- Mn3PtO [No. 115], uniaxial strain ∥ [110]: +0.8%: MACE-MPA-0 (machine-learned potential) volume per atom 15.4 A^3/atom